Computed values

monoclinic TlCaO$_2$Br [P2$_1$/m] was studied in r2SCAN, where its V$_{zz}$(Br) equals 17.0 ×10²¹ V/m², its electric field gradient asymmetry η at the bromine nucleus equals 0.03, its unsigned quadrupole coupling constant (QCC) of Br equals 127 MHz and its highest nuclear quadrupole resonance frequency of bromine equals 63.5 MHz.
Within r²SCAN+rVV10, orthorhombic Sr$_2$YGeSe$_5$ [Cmc2$_1$] is found to have a strontium 4d density of states at the Fermi energy per eV per strontium atom of 0.008, an yttrium 4d density of states at the Fermi energy per eV per yttrium atom of 0.024, a germanium 4s density of states at the Fermi energy per eV per germanium atom of 0.11, a germanium 4p density of states at the Fermi energy per eV per germanium atom of 0.041 and a selenium 4p density of states at the Fermi energy per eV per selenium atom of 0.035.
Within r²SCAN+U, Mn4Ta2O9 [P-3c1] is found to have a mean atoms-in-molecules (AIM) charge on Mn of 1.55 e, a mean atoms-in-molecules (AIM) charge on Ta of 2.95 e and a mean atoms-in-molecules (AIM) charge on O of -1.35 e.
Within r2SCAN, tetragonal CaAuZnAl$_2$ [I4mm] is found to have a bare Drude plasma energy of 6.35 eV, a lowest unscreened intraband plasma energy over electric-field directions of 6.13 eV, a lowest plasmon energy of 12.72 eV, a LSPR quality factor −ε′/ε″ (λ = 633 nm) of 0.32, a percentage of solar radiation absorbed by an opaque slab of 33 % and a daylight transmission at 10 nm thickness of 26 %.
hexagonal SrPd$_2$Al$_9$ [P6/mmm] was studied in r2SCAN, where its average QTAIM atomic volume of Sr equals 21.3 Å^3, its average QTAIM atomic volume of Pd equals 35.9 Å^3 and its average QTAIM atomic volume of Al equals 15.1 Å^3.
K2PtCl6-type K$_2$SiH$_6$ was studied in r2SCAN, where its distance to the convex hull equals 0.0 meV/atom, its atomisation energy per atom equals 2.52 eV atom⁻¹ and its density ρ equals 1.60 g/cm³.
rhombohedral Li$_4$Pt$_3$O$_8$ [R$\bar{3}$m] was studied in r2SCAN, where its VB1–VB2 splitting equals 0.48 eV.
Within r2SCAN, monoclinic La$_2$GaSi [P2$_1$/m] is found to have an electron occupation of the 5d subshell per lanthanum atom of 2.1, a barycentre of the filled part of the La 5d band referenced to the Fermi energy of -1.65 eV, an electron occupation of the 4f subshell per lanthanum atom of 0.1, a barycentre of the filled part of the La 4f band referenced to the Fermi energy of -1.33 eV, an electron occupation of the 4s subshell per gallium atom of 1.1 and a barycentre of the filled part of the Ga 4s band referenced to the Fermi energy of -6.08 eV.
monoclinic Sc$_3$O$_2$Se$_2$ [C2/m] was studied in r2SCAN, where its ε$_1$ at 633 nm equals 3.1 and its ε″(633 nm) equals 1.7.
monoclinic Mn$_2$TiF$_8$ [C2/m] was studied in HSE06, where its computed direct gap E$_g$^dir equals 3.72 eV.
Within r²SCAN+U, orthorhombic KCo$_4$(PO$_4$)$_3$ [Pnnm] is found to have a magnetic moment per atom of 0.30 μB/atom.
monoclinic NaLiPuO$_3$ [P2$_1$/m] was studied in r2SCAN, where its distance to the convex hull equals 82 meV/atom, its atomisation energy per atom equals 5.01 eV atom⁻¹, its density ρ equals 6.73 g/cm³ and its ΔH$_f$ (incl. SOC) equals -2.630 eV atom⁻¹.
orthorhombic ScMnRu [Imma] was studied in r2SCAN, where its reflectance at 450 nm equals 57 %, its reflectance at 550 nm equals 56 %, its reflectance at 633 nm equals 58 % and its reflectance at 650 nm equals 58 %.
Within r²SCAN+U, tetragonal AlNbVO$_6$ [P4$_2$nm] is found to have an unsigned quadrupole coupling constant (QCC) of Nb of 43.5 MHz, a highest nuclear quadrupole resonance frequency of niobium of 7.23 MHz, a V$_{zz}$(V) of 7.43 ×10²¹ V/m², an electric field gradient asymmetry η at the vanadium nucleus of 0.00, an unsigned quadrupole coupling constant (QCC) of V of 9.34 MHz and a highest nuclear quadrupole resonance frequency of vanadium of 2.00 MHz.
Within r2SCAN, trigonal EuCrOsO$_6$ [P$\bar{3}$1c] is found to have an enthalpy of formation of -2.09 eV atom⁻¹.
Within r2SCAN, hexagonal V$_4$C$_3$As [P6$_3$/mmc] is found to have an ε$_1$ at 633 nm of -5.8 and an ε″(633 nm) of 21.